Calculated properties

Calculations on GdOH (space group R-3m) (+1.5% biaxial strain in the (0001) plane) with PBEsol+SOC yield a net spin moment of 2.32 μB/atom.
Calculations on Na2AuCoO4 (space group Pm, no. 6) with PBEsol+U yield a net spin moment of 0.00 μB/atom.